DFT results

## Au1 In1 Mg2 [No. 65]
DFT (LDA) results
theoretical band gap: 0.0 eV

## indium antimonide [No. 129]
WC results
density of states within about 0.4 eV of the Fermi level: 0.362 states/eV per atom

## Cd3Zn2SeTe4 [R3m]
DFT (PBEsol) results
elastic Debye temperature: 186.2 K

## Fe5 Ir1 [No. 65]
hybrid DFT (HSE06) results
volume: 13 Å³ per atom

## Be3 Cd1 S3 Se1 [No. 25], -3% [100] uniaxial strain
hybrid DFT (HSE06) results
theoretical smallest direct gap: 3.562 eV
energy relative to the unstrained cell: 6.516 meV/atom
uniaxial stress, positive in tension: -4.083 GPa

## Al2 Cl2 S1 Se1 [No. 2]
PET-OMAD-S+D3(BJ) (machine-learned potential) results
remark: doubtful: it relaxed to a cell whose proportions differ from the given one's by over 8%
volume: 23 Å³ per atom

## Ga1 Na1 O4 Sn1 [No. 82]
DFT (LDA) results
volume: 15 Å³ per atom

## SiGe [P-6m2], at 1.5 GPa
M06-SX results
theoretical band gap: 0.8 eV
experimental value: Si0.5Ge0.5 (alloy, amorphous): optical gap 1.43 eV (film, hydrogenated a-Si,Ge:H, about 50 at.% Ge, magnetron sputtered, Tauc plot)

## La2PtGa [Amm2]
DFT (r2SCAN) results
transverse speed of sound in a polycrystal: 1.275 km/s
elastic Debye temperature: 144.2 K

## Zn2HgSTe2 [Imm2]
DFT (r2SCAN) results
density: 6.223 g/cm³
mean distance to the nearest neighbour: 2.554 Å
lattice constant a: 4.242 Å
lattice constant b: 4.301 Å
lattice constant c: 18.10 Å
mean distance from the Zn site to its 4 nearest neighbours: 2.578 Å

## Br1 I1 O2 Sc2 [No. 12]
HSE06+D3(BJ) results
formation energy: -3.0 eV per atom

## Au1 I1 Rb2 [No. 123]
DFT (PBEsol) results
electron effective mass: 0.38 electron masses